First-principles data

Compound & Symmetry & System & Method & Remark & Result & measured \\
\hline
tetragonal Cs2K2Mg4SbP3 & #107 & on the lattice of Cs2K2Mg4SbAs3 & DFT-LDA & - & calculated energy band gap 1.16 eV & - \\
Sc2Pd2LiAu & Amm2 & - & PET-MAD-S 1.6 (machine-learned potential) & - & shear modulus (VRH average) 39.14 GPa; Young's modulus (Voigt–Reuss–Hill average) 102.8 GPa; Poisson's ratio (Hill) 0.313; speed of sound (longitudinal, polycrystalline) 4.200 km s⁻¹; polycrystalline shear wave velocity 2.191 km s⁻¹; Debye temperature (elastic) 282.8 K & - \\
AgLaRu2Ge2 & P4mm & - & LDA (VWN) & - & calculated energy band gap 0.00 eV & - \\
orthorhombic LaPd2Pt2Ag & #44 & - & GGA-PBEsol & - & ρ 13.11 g/cm^3; ⟨d_NN⟩ 2.807 Å; cell length a 5.325 Å; lattice constant b 5.347 Å; lattice parameter c 7.560 Å; average nearest-neighbor distance at the 16-coordinate La site 3.166 Å & - \\
YAgO2 & P63/mmc & - & r²SCAN & - & static relative permittivity 9.9 & - \\
tetragonal Sc3FeRh2 & #123 & - & HSE03 & doubtful; without LO-TO splitting & highest phonon wavenumber at q = 0 (without LO–TO splitting) 310 cm-1 & - \\
SrW2O6 & C2/m & -0.5% biaxial strain in the (001) plane & BLYP & - & strain energy per atom 0.627 meV atom⁻¹; mean in-plane normal stress in the tension-positive convention -1.302 GPa & - \\
hexagonal YCu2Al3 & #191 & - & PET-OMAD-S (machine-learned potential) & - & shear modulus (VRH average) 66.96 GPa; Young's modulus (Voigt–Reuss–Hill average) 162.6 GPa; C11 172.3 GPa; C12 51.19 GPa; C13 49.60 GPa; C33 212.4 GPa & - \\
tetragonal LaNiAs & #109 & - & MACE-MPA-0 (machine-learned potential) & - & average volume per atom 20.7 A^3/atom & - \\
hexagonal Be2Nb & #191 & - & HSE & - & Debye temperature (elastic) 757.5 K & - \\
tetragonal BaAu2Zn2 & #139 & - & SOGGA & without LO-TO splitting & highest phonon wavenumber at q = 0 (without LO–TO splitting) 159 cm-1 & - \\
trigonal GaAlN2 & #156 & - & GGA-PBEsol & without LO-TO splitting & highest phonon wavenumber at q = 0 (without LO–TO splitting) 700 cm-1 & - \\
AlInSi2S6 & Cm & - & PBEsol+D3(BJ) & - & calculated energy band gap 1.10 eV & - \\
tetragonal Hg4S2SeTe & #121 & - & OFR2 & doubtful: it includes the strain energy of another functional's geometry & E_form -0.18 eV atom⁻¹ & - \\
tetragonal RhPd3Zn4 & #123 & - & DFT-LDA & - & N(E) within ~0.2 eV of E_F 0.225 states/eV per atom & - \\
Al2B3N5 & I-4m2 & at 2 GPa & GGA-PBEsol & without LO-TO splitting & highest phonon wavenumber at q = 0 (without LO–TO splitting) 1125 cm-1 & - \\
hexagonal TiPtSi & #189 & - & PET-OMAD-S (machine-learned potential) & - & average volume per atom 14.6 A^3/atom & - \\
rhombohedral HfSnS2 & #166 & - & r²SCAN & - & cell length a 3.539 Å; lattice parameter c 26.31 Å; ρ 6.305 g/cm^3; ⟨d_NN⟩ 2.624 Å & - \\
monoclinic TiTa5 & #12 & - & DFT-LDA & - & N(E) within ~0.2 eV of E_F 1.539 states/eV per atom & - \\
cubic GaSb & - & at 3 GPa & r²SCAN & - & cell length a 6.032 Å; ρ 5.794 g/cm^3; ⟨d_NN⟩ 2.612 Å; shortest center-to-vertex distance in the Ga coordination polyhedron 2.612 Å; distance from Ga to its farthest first-shell neighbor 2.612 Å; ΔV/V_0 -4.849 % & GaSb (F-43m) at ambient pressure: a = 6.096 Å (300 K); GaSb (zincblende, F-43m) at ambient pressure: density 5.62 g/cm³ \\
tetragonal CsCaP & #129 & at 8 GPa & DFT-LDA & - & average volume per atom 26.4 A^3/atom & - \\
hexagonal MoAlB4 & #191 & - & MACE-MPA-0 (machine-learned potential) & - & C44 41.55 GPa; Poisson's ratio (Hill) 0.352; speed of sound (longitudinal, polycrystalline) 9.393 km s⁻¹; polycrystalline shear wave velocity 4.491 km s⁻¹; Debye temperature (elastic) 730.4 K & - \\
Ca2PN3 & Cmc21 & - & GGA-PBEsol & - & E_form -1.19 eV atom⁻¹ & - \\
tetragonal Cu2InBS4 & #82 & - & r²SCAN & - & calculated smallest direct gap 1.585 eV & - \\